DFT results

Formula, Symmetry, Functional, Result, experiment
lanthanum iron germanide (La2FeGe4), "Amm2, orthorhombic", GGA-PBEsol, calculated bandgap energy 0.0 eV, -
titanium ruthenium oxide (Ti2RuO), "P21/m, monoclinic", r2SCAN meta-GGA, E_form -1.7 eV/atom, -
K2NiF4-type La2NiO4, -, r2SCAN meta-GGA, calculated density 7.09 g/cc; signed distance to the hull of all other phases (positive above) -1 meV atom⁻¹; cohesive energy Ec 6.38 eV/atom, "La2NiO4 (Fmmm): density 7.02 g/cm³ (powder, 298 K, from literature cell parameters, X-ray density)"
Cu2IBr, "P3m1, trigonal", r2SCAN meta-GGA, net magnetic moment μ 0.0 Bohr magnetons per atom, -